{"compound": "non-crystalline SiBCN with 8 atom % H (represented by Si₂₈B₂₄N₅₄C₈H₁₀)", "system": "reaction B-N + H2 → B-H + H-N of one molecule with one B-N bond, at one 1.4 Å bond picked as typical, with the attacked B bonded to 2 N and 1 C, and the leaving N to 1 H, 1 B and 1 Si at angles of 120° and 123° to the bond", "method": "r2SCAN+rVV10", "remark": "not checked against measurements; the glass is a bond-switching model; this glass's gap and easiest reactions may be those of defects", "energy of the molecule beside the bond before it reacts (relative to the free gas and the empty glass) [eV]": -0.14}
{"compound": "gas-phase reaction Al(C2H5)3 → Al(C2H5)2(CH2) + CH3", "method": "a collision-limit estimate on r2SCAN-D4//PBE0-D3(BJ) with Lindemann falloff", "remark": "not checked against measurements", "log10 of an upper bound on the rate constant in s⁻¹ (300 °C, in 100 Pa of N2)": -9.1}
{"compound": "H interstitial near the amorphous HfO₂/amorphous Al₂O₃ interface", "system": "1.4 Å into the amorphous Al2O3 from interface 2, bonded to 1 O at charge +1, bonded to 2 Hf at charge -1", "method": "HSE06", "remark": "one site in one model; the H stays a proton, with its electrons on the stack's own atoms; not converged with the cell's size; its depth differs with its charge; this method missed its lab check", "effective correlation energy U (charge 0) [eV]": -2.64}
{"compound": "Mn at the Σ5 (310)[001] symmetric tilt grain boundary in fcc Rh", "system": "substituting for Rh, 1.09 solute atoms per nm²", "method": "LDA + Landauer transport", "remark": "the same calculation in r2SCAN missed its lab check on pure metals' clean boundaries; what a magnetic solute adds depends strongly on the functional; may not be converged", "specific resistance added to the clean boundary's [fΩ m²]": -0.014, "specific resistance [fΩ m²]": 0.529, "mean electron reflection probability [%]": 55.5, "Landauer conductance per area [×10¹⁵ S/m²]": 1.049}
{"compound": "gaseous SiH2F2⁺", "system": "doublet, cation of: difluorosilane", "method": "ωB97X-D3(BJ)", "Hirshfeld charge on the Si atom [e]": 0.85, "least positive Hirshfeld charge on one H atom [e]": 0.07, "most positive Hirshfeld charge on one H atom [e]": 0.26, "Hirshfeld charge on each F atom [e]": -0.08, "Hirshfeld spin population on the Si atom": 0.23, "lowest Hirshfeld spin population on one H atom": 0.07}
{"compound": "a shorted capacitor of tetragonal (P4mm) PbTiO3 (001) between TiN(001) electrodes", "system": "17 cation planes thick, ending in PbO, rock-salt TiN strained to fit the film, abrupt single-domain model, planes counted from the interface that the polarization points away from", "method": "r2SCAN+rVV10", "remark": "not checked against measurements; the electrode is strained by up to 8.1%", "density of states at the Fermi level in cation plane 1 [per eV per cation]": 0.095, "density of states at the Fermi level in cation plane 2 [per eV per cation]": 0.49, "density of states at the Fermi level in cation plane 3 [per eV per cation]": 0.0090, "density of states at the Fermi level in cation plane 4 [per eV per cation]": 0.34, "density of states at the Fermi level in cation plane 5 [per eV per cation]": 0.0027, "density of states at the Fermi level in cation plane 6 [per eV per cation]": 0.20}
{"compound": "reaction AlCpCl* → AlCl* + (Cp)* on Al-terminated γ-TiAl(110)", "method": "RPBE//rev-vdW-DF2", "remark": "the saddle has no imaginary mode on a rigid slab", "activation barrier from the adsorbed reactant [eV]": 0.42}
{"compound": "gas-phase reaction Al(EtCp)I2 → AlHI2 + cyclo[C(CHCH3)CHCHCHCH]", "method": "r2SCAN-D4//PBE0-D3(BJ)", "remark": "the same calculation in ωB97M-V missed its lab check on main-group barriers; the saddle lies below the separated products; a bond opens before this saddle, over an unknown barrier", "activation enthalpy at 298 K (one step) [kJ/mol]": 163.6}
{"compound": "clean (001)-oriented slab of monoclinic HfO₂", "system": "etch step CH3F(g) → CH3 (on 1 O) + F (on 2 Hf) (CH3F breaking its C-F bond), 1.06 nm² cell", "method": "r2SCAN+rVV10", "remark": "the surface is metastable, as it has a lower form", "Bader charge of the reacting Hf atom at the transition state [e]": 2.71, "Bader charge of the reacting O atom at the transition state [e]": -1.25, "Bader charge of the reacting C atom at the transition state [e]": 0.14, "Bader charge of the reacting F atom at the transition state [e]": -0.72}
{"compound": "amorphous 1:4:1 indium-gallium-zinc oxide", "system": "In atom (with a share of the trapped electrons; neighbours O at 2.11, 2.23, 2.27 and 2.46 Å; nearest metal Ga at 2.66 Å; 4.24 Å from the defect) at interstitial H (charge -1; as a hydroxyl; nearest metals Ga at 2.4 Å, Ga at 2.5 Å, Ga at 2.9 Å, In at 3.1 Å and Ga at 3.3 Å)", "method": "r2SCAN ΔSCF", "remark": "not checked against measurements; a learned potential made the glass; metals trap two of the electrons, and in HSE06 such forms are almost never as stable as charge +1; without the cell's charged background, about 0.2 eV higher per unit of positive charge", "core-level In 3d binding-energy shift (relative to its element's mean in the defect-free film) [eV]": -0.76}
{"compound": "non-crystalline TiO₂ with 4.1 surface OH groups per square nanometer", "system": "ethanol adsorbed, 1.46 nm² cell, gas at 10 Pa", "method": "transition-state theory on r2SCAN+rVV10", "remark": "not checked against measurements; one patch of a glass that a learned potential made", "log10 of the equilibrium fractional coverage by the intact molecule, ignoring reactions (250 °C)": -2.2}
{"compound": "formation of MoO(SiCl₃)Cl₂ from MoOCl₃ and SiCl₂ via gas-phase insertion", "method": "transition-state theory with Eckart tunneling on PBE0-D3(BJ)//ωB97X-D3(BJ)", "remark": "the same calculation in ωB97M-V missed its lab check on rates; in ωB97M-V at 300 °C it's limited by collisions, so only an upper bound; overstated, as the saddle lies below the reactants; may be far slower at low pressure", "log10 of the rate constant in cm³ molecule⁻¹ s⁻¹ (100 °C, high-pressure limit)": -9.6, "log10 of the rate constant in cm³ molecule⁻¹ s⁻¹ (200 °C, high-pressure limit)": -9.5, "log10 of the rate constant in cm³ molecule⁻¹ s⁻¹ (300 °C, high-pressure limit)": -9.5, "log10 of the rate constant in cm³ molecule⁻¹ s⁻¹ (400 °C, high-pressure limit)": -9.4}